Calculated properties

[SevenNet-l3i5 (machine-learned potential)] trigonal Al₁₀NbW (P312, No. 149): incompressibility = 119 GPa